Simulation summary

RPBE//r2SCAN+rVV10 run on initially bare α-Al2O3(1-102), after adsorbing 4.1 HF per nm², reaction HF(g) → HF(surface, split or whole), 1.22 nm² cell (remark: not checked against measurements) finished: mean reaction energy (from zero up to this coverage) = -1.74 eV, mean reaction energy (from 1.6 per nm² up to this coverage) = -1.72 eV
(RPA+rSE)@PBEsol//r2SCAN+rVV10 run on diamond(111), with one H on each top C atom, after adsorbing 1.1 O per nm², reaction H2O(g) → O(surface) + H2(g), in-plane supercell area: 0.88 nm2 (remark: r2SCAN+rVV10 missed its lab check on metals) finished: mean reaction energy (from zero up to this coverage) = 0.72 eV
(RPA+rSE)@PBEsol//r2SCAN+rVV10 run on H-passivated 4H-SiC(0001̄), one H on each outermost C, after 8.1 H per nm² have been taken up, reaction 1/2 H2(g) → H(surface), in-plane supercell area: 0.98 nm2 (remark: r2SCAN+rVV10 missed its lab check on metals; a rebuilt layer, which a real surface needn't reach; on the hexagonally stacked one of this polytype's two terraces) finished: mean reaction energy (from zero up to this coverage) = 0.16 eV
HSE06//r2SCAN+rVV10 run on initially bare rutile GeO2(110), after replacing 2.8 O per nm² by S, reaction O(surface) + 1/2 S2(g) → S(surface) + 1/2 O2(g), in-plane supercell area: 1.07 nm2 (remark: not checked against measurements; sensitive to the slab's thickness) finished: mean reaction energy (from zero up to this coverage) = 1.78 eV
rev-vdW-DF2//r2SCAN+rVV10 run on Br-covered Rh(111) at a coverage of 12.1 Br atoms/nm², starting from the clean surface, reaction HBr(g) → Br(surface) + 1/2 H2(g), in-plane supercell area: 0.75 nm2 (remark: r2SCAN+rVV10 missed its lab check; a rebuilt layer, which a real surface needn't reach; r2SCAN+rVV10's magnetism here may be an artefact) finished: mean reaction energy (from zero up to this coverage) = -0.78 eV
rev-vdW-DF2//r2SCAN+rVV10 run on N-covered Al(100) at a coverage of 0.8 N atoms/nm², starting from the clean surface, reaction N(g) → N(surface), in-plane supercell area: 1.27 nm2 (remark: r2SCAN+rVV10 missed its lab check; a rebuilt layer, which a real surface needn't reach) finished: mean reaction energy (from zero up to this coverage) = -6.39 eV
rev-vdW-DF2//r2SCAN+rVV10 run on H-saturated Ge(110) (one H bonded to each top Ge atom) after 2.2 HCl per nm² have been adsorbed, reaction HCl(g) → HCl(surface, split or whole), in-plane supercell area: 1.36 nm2 (remark: r2SCAN+rVV10 missed its lab check on metals; a rebuilt layer, which a real surface needn't reach) finished: mean reaction energy (from zero up to this coverage) = -0.32 eV, mean reaction energy (from 1.5 per nm² up to this coverage) = -0.41 eV
RPBE//r2SCAN+rVV10 run on tetragonal SrTiO₃(001) (TiO₂ termination), clean at the outset, carrying 2.5 adsorbed HF per nm², reaction HF(g) → HF(surface, split or whole), in-plane supercell area: 1.21 nm2 (remark: not checked against measurements; a rebuilt layer, which a real surface needn't reach) finished: mean reaction energy (from zero up to this coverage) = -1.52 eV, mean reaction energy (from 0.8 per nm² up to this coverage) = -1.47 eV